Computed values

When monoclinic Sn2PbGeSe8 (P2/m, No. 10) is calculated with HSEsol, the calculated E_g is 0.0 eV.
We ran DFT (PBEsol) on tetragonal ordered Mg0.5Zn0.5Te (P-4m2, No. 115) ((4+4) SL) and found that its calculated E_g is 1.6 eV.
We ran DFT (PBEsol) on hexagonal CeCuGe (P6_3/mmc, No. 194) (biaxially strained by -0.8% in the (0001) plane) and found that its calculated E_g is 0.0 eV.
We ran HSE06 hybrid DFT on cubic CmNi2 (Fd-3m, No. 227) and found that its calculated E_g is 0.0 eV.
We ran WC on hexagonal LaGdCo6B4 (P6/mmm, No. 191) and found that its calculated E_g is 0.0 eV.
We ran HSE06 hybrid DFT on tetragonal VCrNi8 (P4/m, No. 83) (biaxially strained by +1.2% in the (001) plane) and found that its calculated E_g is 0.0 eV.
When orthorhombic CaCoOS (Cmc2_1, No. 36) is calculated with HSE06 hybrid DFT, the calculated E_g is 3.2 eV.
When Rh2PtCu2Al3 (Cmm2) is calculated with HSE12s, the calculated E_g is 0.0 eV.